Task: estimate the r2SCAN-D4/SMD//B3LYP-D4 result for Si–N bond cleavage by HF together with H$_{3}$O⁺ in the silicon nitride cluster model Si(NHSiH$_{3}$)$_{2}$F-NHSiH$_{3}$ in aqueous solution (associative route in 1 M pre-associated etchant with 3 extra explicit solvent waters) (remark: this method missed its lab check).
Answer: Gibbs free energy of the second intermediate (adduct) relative to the separated reactants at 25 °C -17.8 kJ mol⁻¹